DFT results

At the GGA-PBE level, a (110) slab of anatase hafnia in I4$_1$/amd, tetragonal (4.2 Å thin film) shows an average nearest-neighbor distance of 1.975 Å, an extent of the slab's atomic coordinates along the surface normal of 2.950 Å and a shortest interatomic distance of 1.936 Å.